[r²SCAN] AgCu2SnSe4 in #121: density of states within about 0.4 eV of the Fermi level = 0.526 states/eV per atom
[r²SCAN+SOC] Pd6AgBi in #123: density of states within about 0.4 eV of the Fermi level = 0.734 states/eV per atom